Simulation summary

Formula & Symmetry & System & Method & Result \\
\hline
brownmillerite-type dicalcium aluminate & - & zirconium incorporated on the aluminum sublattice (Zr$_{Al}$) (4-fold site), 1 in 8 & PET-OMat-S (machine-learned potential) & substitution energy 1.36 eV \\
CuIn & I4/m & neutral indium monovacancy (V$_{In}$), 24-atom cell, In-rich & r²SCAN & formation energy 1.26 eV \\
Hf$_5$Te$_4$ & I4/m & - & WC & density of states within about 0.4 eV of the Fermi level 0.587 states/eV per atom \\
ThIrSi3 & I4mm & neutral H interstitial, 25-atom cell & PBEsol & density of states within about 0.4 eV of the Fermi level 0.387 states/eV per atom \\
Be$_2$Hf & Cmmm & - & optB86b-vdW & density of states within about 0.4 eV of the Fermi level 0.592 states/eV per atom \\
RbCa$_2$Cl$_5$ (100) & Immm & 6.3 Å film & PET-OMAD-S+D3(BJ) (machine-learned potential) & surface energy 0.51 J/m² \\
MgLaPt$_2$Al$_2$ & P$\bar{3}$m1 & - & r²SCAN & lattice constant a 4.376 Å; lattice constant c 7.150 Å \\
MnRh$_2$Al (110) & Fm$\bar{3}$m & 8.4 Å film & optB86b-vdW & magnetic moment 1.06 μB per atom \\